Compound  Symmetry  Theory  Relative contribution of the least compressible direction to the bulk compressibility [%]  Lowest shear modulus over all planes and directions [GPa]
AlAsO3  No. 148  HSE06+D3  6.7  8.7